According to r2SCAN, the (101̄0) surface plane of hexagonal ScNiSn intermetallic in P6̄2m (top layer Sc, then Ni) has a surface energy γ of 1.58 J/m^2.